Calculated properties

When CuPd2Te2 in C2 is calculated with r²SCAN, the magnetization M is 0.00 μB/atom.

We ran r2SCAN+rVV10 on GaClF$_{2}$ in #14 and found that its magnetization M is 0.00 μB/atom.

We ran r2SCAN+rVV10 on Zn$_{3}$LiS$_{3}$Cl in #31 and found that its magnetization M is 0.00 μB/atom.

We ran r²SCAN on Ca4ScIr2ICl in I4/mcm and found that its magnetization M is 0.00 μB/atom.

When PbPd$_{3}$Fe in #139 is calculated with r²SCAN (remark: the magnetic order is undecided), the magnetization M is 0.00 μB/atom.

When chalcopyrite lithium aluminum ditelluride is calculated with HSE06+D3, the magnetization M is 0.00 μB/atom.

We ran HSE06 on MnMgCu$_{9}$KSb$_{4}$S$_{13}$ in #5 (remark: the magnetic order is undecided) and found that its magnetization M is 0.17 μB/atom.

We ran r²SCAN on PtRe$_{2}$W$_{6}$C$_{7}$ in #166 and found that its magnetization M is 0.00 μB/atom.

When orthorhombic MnP in Pnma is calculated with r²SCAN, the magnetization M is 0.00 μB/atom. Experiment gives it a saturation moment per atom of 0.6 μB (low-temperature saturation value).

We ran r2SCAN+rVV10 on Cs12(HF)(SH)6(SeH)4Te in Pm and found that its magnetization M is 0.00 μB/atom.

We ran r2SCAN+rVV10 on MgCd3S4 in P-43m and found that its magnetization M is 0.00 μB/atom.

We ran r2SCAN+rVV10 on TlPd$_{2}$H in #119 and found that its magnetization M is 0.00 μB/atom.

When TaHf$_{3}$KSb$_{2}$S$_{12}$ in #3 is calculated with r²SCAN, the magnetization M is 0.00 μB/atom.

When Zr3Co11B4 in P6/mmm is calculated with r²SCAN, the magnetization M is 0.00 μB/atom.

When Ni$_{3}$Ce in #71 is calculated with r²SCAN, the magnetization M is 0.04 μB/atom.

We ran r2SCAN+rVV10 on TlCs$_{2}$Br$_{5}$ in #62 and found that its magnetization M is 0.00 μB/atom.

When Ta$_{2}$CaO$_{4}$ in #57 is calculated with r²SCAN, the magnetization M is 0.00 μB/atom.

We ran r²SCAN on Mg$_{3}$CaSi$_{4}$O$_{12}$ in #13 and found that its magnetization M is 0.00 μB/atom.

When Gd4Mn3O12 in P-1 is calculated with r²SCAN, the magnetization M is 0.00 μB/atom.

When NaBa$_{6}$NbB$_{6}$O$_{18}$ in #148 is calculated with r2SCAN+rVV10, the magnetization M is 0.00 μB/atom.

When Ag$_{3}$CuIn$_{2}$S$_{6}$O$_{24}$ in #2 is calculated with r2SCANh (remark: the magnetic order is undecided), the magnetization M is 0.06 μB/atom.

When TiZn$_{2}$GeN$_{4}$ in #82 is calculated with r²SCAN, the magnetization M is 0.00 μB/atom.

We ran r2SCAN+rVV10 on C$_{5}$H$_{6}$O$_{2}$N$_{2}$ in #72 and found that its magnetization M is 0.00 μB/atom.

We ran r²SCAN on CuCo$_{2}$Mn$_{2}$Sb$_{2}$ in #115 (remark: the magnetic order is undecided) and found that its magnetization M is 0.00 μB/atom.